DFT results

Crystal & Theory & Remark & Distance to the nearest F atom (at its lowest site) [Å] & Height above the clean surface's outermost atom (at its lowest site) [Å] & Magnitude of its Hirshfeld spin moment (at its lowest site) [μB] \\
\hline
a single Mn adatom on Si(111), with one F on each top Si atom & r2SCAN+rVV10 & functionals disagree on its spin; an idealized termination & 2.25 & 1.11 & 5.68 \\